Calculated properties

With r²SCAN, we obtain for Hf₀.₅Zr₀.₅O₂:(Sc,H) in the polar Pca2₁ phase, 6.25% cation-site Sc and 3.12% anion-site H (no applied stress, one quasirandom Hf₁₅Zr₁₅Sc₂O₆₂H₂ supercell, single-domain homogeneous reversal, Pbcm-mediated, O crossing from one side of the cation planes to the other) (remark: the same calculation in r2SCAN+rVV10 missed its lab check; real films switch at far lower fields) an intrinsic E_c from the steepest slope of the path (forward) of 15.7 MV/cm and a backward intrinsic coercive field (maximum-slope estimate from the switching path) of 15.6 MV/cm. With LDA, we obtain for wurtzite AlN with Be on 8.33% of the cation sites and Zr on 8.33% of the cation sites (stress-free, one quasi-random Al40Be4Zr4N48 cell, uniform polarization reversal through the layered hexagonal structure) (remark: the same calculation in r2SCAN+rVV10 missed its lab check; real films switch at far lower fields) an intrinsic E_c from the steepest slope of the path (forward) of 18.3 MV/cm and a backward intrinsic coercive field (maximum-slope estimate from the switching path) of 19.4 MV/cm. With LDA, we obtain for wurtzite AlN alloyed with Be and Ge at 4.17% and 4.17% of the cation sites, respectively (stress-free, one Al₄₄Be₂Ge₂N₄₈ SQS, homogeneous ferroelectric reversal along the path through the layered-hexagonal nonpolar reference) (remark: the same calculation in r2SCAN+rVV10 missed its lab check; real films switch at far lower fields) an intrinsic E_c from the steepest slope of the path (forward) of 28.7 MV/cm and a backward intrinsic coercive field (maximum-slope estimate from the switching path) of 28.9 MV/cm. With LDA, we obtain for polar orthorhombic (Pca21) ZrO2 with Ce on 12.5% of the cation sites ((001) film at 0% biaxial strain, one quasi-random Zr28Ce4O64 cell, uniform polarization reversal with the polar and spacer layers swapping roles) (remark: the same calculation in r2SCAN+rVV10 missed its lab check; real films switch at far lower fields) an intrinsic E_c from the steepest slope of the path (forward) of 5.8 MV/cm and a backward intrinsic coercive field (maximum-slope estimate from the switching path) of 5.1 MV/cm. Calculations on polar orthorhombic Hf₀.₅Zr₀.₅O₂ (space group Pca2_1) with 6.25% of the cations replaced by Ge and 6.25% by Ti (stress-free, one Hf₁₄Zr₁₄Ge₂Ti₂O₆₄ SQS, homogeneous ferroelectric reversal along the tetragonal-mediated path) with r2SCAN+rVV10 (remark: this method missed its lab check; real films switch at far lower fields) yield an intrinsic E_c from the steepest slope of the path (forward) of 8.4 MV/cm and a backward intrinsic coercive field (maximum-slope estimate from the switching path) of 7.4 MV/cm. With r2SCAN+rVV10, we obtain for wurtzite GaN alloyed with Li and Si at 4.17% and 8.33% of the cation sites, respectively (stress-free, one Ga₄₂Si₄Li₂N₄₈ SQS, homogeneous ferroelectric reversal along the path through the layered-hexagonal nonpolar reference) (remark: this method missed its lab check; real films switch at far lower fields) an intrinsic E_c from the steepest slope of the path (forward) of 41.7 MV/cm and a backward intrinsic coercive field (maximum-slope estimate from the switching path) of 43.2 MV/cm. With LDA, we obtain for polar orthorhombic HfO₂ (space group Pca2_1) with 6.25% of the cations replaced by Al and 3.12% by Mo (stress-free, one Hf₂₉Al₂MoO₆₄ SQS, homogeneous ferroelectric reversal along the tetragonal-mediated path) (remark: the same calculation in r2SCAN+rVV10 missed its lab check; the tetragonal structure is distorted; real films switch at far lower fields) an intrinsic E_c from the steepest slope of the path (forward) of 10.1 MV/cm and a backward intrinsic coercive field (maximum-slope estimate from the switching path) of 13.5 MV/cm. With r²SCAN, we obtain for polar orthorhombic HfO₂ (space group Pca2_1) with 6.25% of the cations replaced by Y and 6.25% by V (no applied stress, one quasirandom Hf₂₈Y₂V₂O₆₄ supercell, single-domain homogeneous reversal, Pbcm-mediated, O crossing from one side of the cation planes to the other) (remark: the same calculation in r2SCAN+rVV10 missed its lab check; real films switch at far lower fields) an intrinsic E_c from the steepest slope of the path (forward) of 14.9 MV/cm and a backward intrinsic coercive field (maximum-slope estimate from the switching path) of 12.6 MV/cm. Calculations on wurtzite GaN alloyed with Be and Si at 16.7% and 16.7% of the cation sites, respectively (stress-free, one Ga₃₂Be₈Si₈N₄₈ SQS, homogeneous ferroelectric reversal along the path through the layered-hexagonal nonpolar reference) with r2SCAN+rVV10 (remark: this method missed its lab check; real films switch at far lower fields) yield an intrinsic E_c from the steepest slope of the path (forward) of 40.4 MV/cm and a backward intrinsic coercive field (maximum-slope estimate from the switching path) of 41.6 MV/cm. With LDA, we obtain for polar orthorhombic HfO₂ (space group Pca2_1) with 3.12% of the cations replaced by Sr and 6.25% by Ta (no applied stress, one quasirandom Hf₂₉Ta₂SrO₆₄ supercell, single-domain homogeneous reversal, Pbcm-mediated, O crossing from one side of the cation planes to the other) (remark: the same calculation in r2SCAN+rVV10 missed its lab check; real films switch at far lower fields) an intrinsic E_c from the steepest slope of the path (forward) of 19.6 MV/cm and a backward intrinsic coercive field (maximum-slope estimate from the switching path) of 20.2 MV/cm. With r2SCAN+rVV10, we obtain for polar orthorhombic (Pca21) ZrO2 with Ca on 6.25% of the cation sites and Ta on 12.5% of the cation sites (stress-free, one quasi-random Zr26Ta4Ca2O64 cell, uniform polarization reversal through the tetragonal structure) (remark: this method missed its lab check; real films switch at far lower fields) an intrinsic E_c from the steepest slope of the path (forward) of 9.8 MV/cm and a backward intrinsic coercive field (maximum-slope estimate from the switching path) of 10.1 MV/cm. With r2SCAN+rVV10, we obtain for polar orthorhombic ZrO₂ (space group Pca2_1) with 12.5% of the cations replaced by Sc and 6.25% by W (no applied stress, one quasirandom Zr₂₆Sc₄W₂O₆₄ supercell, single-domain homogeneous reversal, Pbcm-mediated, O crossing from one side of the cation planes to the other) (remark: this method missed its lab check; real films switch at far lower fields) an intrinsic E_c from the steepest slope of the path (forward) of 14.9 MV/cm and a backward intrinsic coercive field (maximum-slope estimate from the switching path) of 15.1 MV/cm. With r²SCAN, we obtain for polar orthorhombic ZrO₂ (space group Pca2_1) with 6.25% of the cations replaced by La and 6.25% by Nb (film orientation (001), biaxial strain +2%, one Zr₂₈La₂Nb₂O₆₄ SQS, switching path: uniform, via Pbcm, oxygen through the cation planes) (remark: the same calculation in r2SCAN+rVV10 missed its lab check; real films switch at far lower fields) an intrinsic E_c from the steepest slope of the path (forward) of 14.5 MV/cm and a backward intrinsic coercive field (maximum-slope estimate from the switching path) of 14.1 MV/cm. Calculations on polar o-HfO₂ with 12.5% of the cations replaced by Tm and 3.12% of the O sites left vacant as compensation (stress-free, one Hf₂₈Tm₄O₆₂ SQS, homogeneous ferroelectric reversal along the tetragonal-mediated path) with r²SCAN (remark: the same calculation in r2SCAN+rVV10 missed its lab check; real films switch at far lower fields) yield an intrinsic E_c from the steepest slope of the path (forward) of 10.3 MV/cm and a backward intrinsic coercive field (maximum-slope estimate from the switching path) of 3.6 MV/cm. With LDA, we obtain for polar o-HfO₂ with 6.25% of the cations replaced by Lu and 1.56% of the O sites left vacant as compensation (Hf₃₀Lu₂O₆₃ SQS (one configuration), (111) film strained biaxially by -2%, collective polarization reversal, o-t-o path) (remark: the same calculation in r2SCAN+rVV10 missed its lab check; real films switch at far lower fields) an intrinsic E_c from the steepest slope of the path (forward) of 12.5 MV/cm and a backward intrinsic coercive field (maximum-slope estimate from the switching path) of 11.3 MV/cm. With r²SCAN, we obtain for HfO₂ in the polar orthorhombic Pca2_1 structure with Al replacing 3.12% and Y replacing 3.12% of the cations, charge-balanced by vacancies on 1.56% of the O sites (at zero stress, one Hf₃₀AlYO₆₃ SQS realization, spatially uniform switching, roles of polar and spacer layers exchanged) (remark: the same calculation in r2SCAN+rVV10 missed its lab check; another path to the same state is lower; real films switch at far lower fields) an intrinsic E_c from the steepest slope of the path (forward) of 18.0 MV/cm and a backward intrinsic coercive field (maximum-slope estimate from the switching path) of 12.0 MV/cm. With r²SCAN, we obtain for polar orthorhombic HfO₂ (space group Pca2_1) with 6.25% of the cations replaced by La and 6.25% by Ta (film orientation (001), biaxial strain -2%, one Hf₂₈La₂Ta₂O₆₄ SQS, switching path: uniform, via Pbcm, oxygen through the cation planes) (remark: the same calculation in r2SCAN+rVV10 missed its lab check; real films switch at far lower fields) an intrinsic E_c from the steepest slope of the path (forward) of 18.1 MV/cm and a backward intrinsic coercive field (maximum-slope estimate from the switching path) of 16.3 MV/cm. Calculations on polar orthorhombic (Pca21) HfO2 with Sc on 6.25% of the cation sites and W on 3.12% of the cation sites (stress-free, one quasi-random Hf29Sc2WO64 cell, uniform polarization reversal with oxygen crossing the cation planes, through Pbcm) with GGA-PBEsol (remark: the same calculation in r2SCAN+rVV10 missed its lab check; real films switch at far lower fields) yield an intrinsic E_c from the steepest slope of the path (forward) of 18.4 MV/cm and a backward intrinsic coercive field (maximum-slope estimate from the switching path) of 18.2 MV/cm. Calculations on wurtzite AlN alloyed with Mg and Hf at 8.33% and 8.33% of the cation sites, respectively ((0001)-oriented film at +2% epitaxial strain, biaxial, one Al₄₀Mg₄Hf₄N₄₈ special quasirandom structure, uniform switching through the hexagonal layered (h-BN-type) phase) with r²SCAN (remark: the same calculation in r2SCAN+rVV10 missed its lab check; real films switch at far lower fields) yield an intrinsic E_c from the steepest slope of the path (forward) of 21.2 MV/cm and a backward intrinsic coercive field (maximum-slope estimate from the switching path) of 20.9 MV/cm. With LDA, we obtain for polar orthorhombic Hf₀.₅Zr₀.₅O₂ (space group Pca2_1) with 3.12% of the cations replaced by Mg and 3.12% by W (no applied stress, one quasirandom Hf₁₅Zr₁₅MgWO₆₄ supercell, single-domain homogeneous reversal, Pbcm-mediated, O crossing from one side of the cation planes to the other) (remark: the same calculation in r2SCAN+rVV10 missed its lab check; real films switch at far lower fields) an intrinsic E_c from the steepest slope of the path (forward) of 16.6 MV/cm and a backward intrinsic coercive field (maximum-slope estimate from the switching path) of 16.7 MV/cm. Calculations on polar orthorhombic HfO₂ (space group Pca2_1) with 6.25% of the cations replaced by Mg and 12.5% by Nb (no applied stress, one quasirandom Hf₂₆Nb₄Mg₂O₆₄ supercell, single-domain homogeneous reversal, Pbcm-mediated, O crossing from one side of the cation planes to the other) with r2SCAN+rVV10 (remark: this method missed its lab check; real films switch at far lower fields) yield an intrinsic E_c from the steepest slope of the path (forward) of 16.6 MV/cm and a backward intrinsic coercive field (maximum-slope estimate from the switching path) of 17.7 MV/cm. With GGA-PBEsol, we obtain for polar orthorhombic (Pca21) ZrO₂ with S on 6.25% of the anion sites (Zr₃₂O₆₀S₄ cell relaxed to zero stress, spatially uniform P reversal passing through the tetragonal configuration) (remark: the same calculation in r2SCAN+rVV10 missed its lab check; the tetragonal structure is distorted; real films switch at far lower fields) an intrinsic E_c from the steepest slope of the path (forward) of 13.3 MV/cm and a backward intrinsic coercive field (maximum-slope estimate from the switching path) of 13.6 MV/cm. With r²SCAN, we obtain for wurtzite GaN alloyed with Ca and Hf at 16.7% and 16.7% of the cation sites, respectively ((0001)-oriented film at 0% epitaxial strain, biaxial, one Ga₃₂Ca₈Hf₈N₄₈ special quasirandom structure, uniform switching through the hexagonal layered (h-BN-type) phase) (remark: the same calculation in r2SCAN+rVV10 missed its lab check; real films switch at far lower fields) an intrinsic E_c from the steepest slope of the path (forward) of 27.6 MV/cm and a backward intrinsic coercive field (maximum-slope estimate from the switching path) of 28.2 MV/cm. With GGA-PBEsol, we obtain for polar orthorhombic Hf₀.₅Zr₀.₅O₂ (space group 29) with a cation-site Ti fraction of 12.5% ((111) film with ε_xx = ε_yy = 0% in the film plane, one Hf₁₄Zr₁₄Ti₄O₆₄ SQS supercell, homogeneous reversal, former spacer layers carrying the polarization afterwards and former polar layers acting as spacers) (remark: the same calculation in r2SCAN+rVV10 missed its lab check; another path to the same state is lower; real films switch at far lower fields) an intrinsic E_c from the steepest slope of the path (forward) of 9.0 MV/cm and a backward intrinsic coercive field (maximum-slope estimate from the switching path) of 9.7 MV/cm. With GGA-PBEsol, we obtain for polar orthorhombic ZrO₂ (space group Pca2_1) with 3.12% of the cations replaced by Al and 3.12% by V (no applied stress, one quasirandom Zr₃₀AlVO₆₄ supercell, single-domain homogeneous reversal, Pbcm-mediated, O crossing from one side of the cation planes to the other) (remark: the same calculation in r2SCAN+rVV10 missed its lab check; real films switch at far lower fields) an intrinsic E_c from the steepest slope of the path (forward) of 12.8 MV/cm and a backward intrinsic coercive field (maximum-slope estimate from the switching path) of 13.3 MV/cm. Calculations on polar o-ZrO₂ with 6.25% of the cations replaced by Ba and 3.12% of the O sites left vacant as compensation (film orientation (001), biaxial strain +2%, one Zr₃₀Ba₂O₆₂ SQS, switching path: uniform, via Pbcm, oxygen through the cation planes) with r²SCAN (remark: the same calculation in r2SCAN+rVV10 missed its lab check; real films switch at far lower fields) yield an intrinsic E_c from the steepest slope of the path (forward) of 15.3 MV/cm and a backward intrinsic coercive field (maximum-slope estimate from the switching path) of 15.2 MV/cm. With r²SCAN, we obtain for polar o-HfO₂ with 6.25% of the cations replaced by Tm and 1.56% of the O sites left vacant as compensation (at zero stress, one Hf₃₀Tm₂O₆₃ SQS realization, spatially uniform switching, roles of polar and spacer layers exchanged) (remark: the same calculation in r2SCAN+rVV10 missed its lab check; another path to the same state is lower; real films switch at far lower fields) an intrinsic E_c from the steepest slope of the path (forward) of 14.1 MV/cm and a backward intrinsic coercive field (maximum-slope estimate from the switching path) of 12.2 MV/cm. Calculations on Hf₀.₅Zr₀.₅O₂:(Y,H) in the polar Pca2₁ phase, 3.12% cation-site Y and 1.56% anion-site H (stress-free, one Zr₁₆Hf₁₅YO₆₃H SQS, homogeneous ferroelectric reversal along the tetragonal-mediated path) with r2SCAN+rVV10 (remark: this method missed its lab check; real films switch at far lower fields) yield an intrinsic E_c from the steepest slope of the path (forward) of 12.7 MV/cm and a backward intrinsic coercive field (maximum-slope estimate from the switching path) of 12.8 MV/cm. With LDA, we obtain for wurtzite Zn₀.₆₇Mg₀.₃₃O doped with Li on 8.33% of cation sites and charge-compensated by vacancies on 4.17% of the O sites (stress-free, one Zn₂₈Mg₁₆Li₄O₄₆ SQS, homogeneous ferroelectric reversal along the path through the layered-hexagonal nonpolar reference) (remark: the same calculation in r2SCAN+rVV10 missed its lab check; real films switch at far lower fields) an intrinsic E_c from the steepest slope of the path (forward) of 10.6 MV/cm and a backward intrinsic coercive field (maximum-slope estimate from the switching path) of 8.5 MV/cm. With r²SCAN, we obtain for wurtzite AlN alloyed with Be and Sn at 25% and 25% of the cation sites, respectively (stress-free, one Al₂₄Be₁₂Sn₁₂N₄₈ SQS, homogeneous ferroelectric reversal along the path through the layered-hexagonal nonpolar reference) (remark: the same calculation in r2SCAN+rVV10 missed its lab check; real films switch at far lower fields) an intrinsic E_c from the steepest slope of the path (forward) of 26.9 MV/cm and a backward intrinsic coercive field (maximum-slope estimate from the switching path) of 26.4 MV/cm. Calculations on wurtzite AlN with Mg on 8.33% of the cation sites and Zr on 8.33% of the cation sites ((0001) film at +2% biaxial strain, one quasi-random Al40Mg4Zr4N48 cell, uniform polarization reversal through the layered hexagonal structure) with GGA-PBEsol (remark: the same calculation in r2SCAN+rVV10 missed its lab check; real films switch at far lower fields) yield an intrinsic E_c from the steepest slope of the path (forward) of 17.7 MV/cm and a backward intrinsic coercive field (maximum-slope estimate from the switching path) of 17.5 MV/cm. Calculations on polar o-HfO₂ with 6.25% of the cations replaced by Sr and 3.12% of the O sites left vacant as compensation (film orientation (111), biaxial strain -2%, one Hf₃₀Sr₂O₆₂ SQS, switching path: uniform, via Pbcm, oxygen through the cation planes) with GGA-PBEsol (remark: the same calculation in r2SCAN+rVV10 missed its lab check; real films switch at far lower fields) yield an intrinsic E_c from the steepest slope of the path (forward) of 16.1 MV/cm and a backward intrinsic coercive field (maximum-slope estimate from the switching path) of 18.9 MV/cm.